[DFT (r2SCAN)] P substituting for Ti at the coincidence interface of C54 TiSi2(001) with N-terminated TiN(111), one solute atom per 1.38 nm², matched at 7:19 surface cells, rotated by 4.2°, TiN strained by -3.1% and -3.6%, with a the shortest axis and c the longest (remark: not checked against measurements; an idealized interface, with no sites tried inside the TiN; the solute relaxes over 1 Å off that site): segregation energy from a substitutional site in bulk TiSi2 (negative if bound) (most stable site) = -1.88 eV